Computed values

Experiment gives bulk LiI (Fm-3m) a band gap of 6.0 eV. HSE06@PBE gives the (110) surface plane of LiI in Fm-3m (d_slab = 4.3 Å) a computed minimum direct band gap of 4.785 eV. LDA predicts that a 2D form of ordered Sn0.5Ge0.5Se in Pmc21 (1 monolayer) has a computed minimum direct band gap of 1.188 eV. GGA-PBEsol predicts that the (010) surface plane of Ti2N2O in Cmc21 (d_slab = 9.0 Å) has a computed minimum direct band gap of 2.143 eV. PBE+D3(BJ) gives a sheet of SnSSe in Cm (2 layers) a computed minimum direct band gap of 0.832 eV.